Computed values

CuHg2AlSe4 in Pmn21
functional: HSE06
calculated E_g: 0.90 eV

tetragonal LiRbCl2 (100) in P4/nmm, film 11.8 angstroms in thickness
functional: v2-sregTM
calculated E_g: 5.13 eV

Fe2Co2Ni in R3m, (11-20) surface, 6.2 Å film
functional: r2SCAN
calculated E_g: 0.00 eV

Zn5Cd3S2Se4Te2 in Cm
functional: B3LYP
calculated E_g: 1.66 eV

MoCoNi2Si5 in I-4m2
functional: HISS
calculated E_g: 0.00 eV

tetragonal AlTiLaGe2 in I-4m2
functional: mBEEF
calculated E_g: 0.00 eV

monoclinic Al2BNAsP in Cm
functional: HSE06
calculated E_g: 1.02 eV

BaAsF in Cmcm, (001) surface, 10.7 Å film
functional: MS-PBEl
calculated E_g: 0.00 eV